compound; case; method; remark; result
a-Si3N4 with an areal density of 4.3 per nm² for NH2 and 4.3 per nm² for NH; "reaction N-H* + HfCl4 → N-HfCl3* + HCl at a full inhibitor layer of 2,2,6,6-tetramethyl-3,5-heptanedione (enol) (bound by Hthd + NH2* → C11H19O2* + NH3; 1.7 per nm²), surface cell area 1.16 nm²"; r²SCAN+rVV10; "one patch of a glass that a learned potential made; the slab has a lower form"; "transition-state Hf–N distance (reacting atoms) 2.06 angstrom; transition-state N–H distance (reacting atoms) 1.94 angstrom; transition-state Hf–Cl distance (reacting atoms) 3.41 angstrom; transition-state H–Cl distance (reacting atoms) 1.32 angstrom"
pristine Ru(0001); "reaction Hf(NMe2)4 → Hf(NMe2)3* + NMe2* (Hf(NMe2)4 = tetrakis(dimethylamido)hafnium) at a full inhibitor layer of C6H6 (bound by C6H6 → C6H6*; 2.5 per nm²), less one molecule per cell,, surface cell area 1.57 nm²"; r²SCAN+rVV10; the inhibitors move aside, over an unknown barrier; "transition-state Hf–N distance (reacting atoms) 2.61 angstrom; transition-state Hf–Ru distance (reacting atoms) 3.16 angstrom; transition-state N–Ru distance (reacting atoms) 2.64 angstrom"
pristine W(110); "reaction Hf(NMe2)4 → Hf(NMe2)3* + NMe2* (Hf(NMe2)4 = tetrakis(dimethylamido)hafnium) at a full inhibitor layer of trimethoxy(propyl)silane (bound by Si(nPr)(OMe)3 → SiC5H13O2* + CH2O* + ½ H2; 2.0 per nm²), surface cell area 1.48 nm²"; r²SCAN+rVV10; the inhibitors move aside, over an unknown barrier; "transition-state Hf–N distance (reacting atoms) 3.43 angstrom; transition-state N–W distance (reacting atoms) 2.03 angstrom"
amorphous SiO2 surface bearing 4.1 OH groups per nm²; "reaction [C6H4N3]* + HfCl4 → Cl* + [C6H4N3]HfCl3 at a full inhibitor layer of benzotriazole (bound by benzotriazole + OH* → C6H4N3* + H2O; 2.1 per nm²), less one molecule per cell,, surface cell area 1.45 nm²"; r²SCAN+rVV10; "an unconfirmed saddle; one patch of a glass that a learned potential made; the reference layer relaxed to a lower form; the slab has a lower form"; "transition-state Hf–N distance (reacting atoms) 2.16 angstrom; transition-state Cl–Si distance (reacting atoms) 2.12 angstrom; transition-state Hf–Cl distance (reacting atoms) 4.32 angstrom; transition-state N–Si distance (reacting atoms) 3.42 angstrom"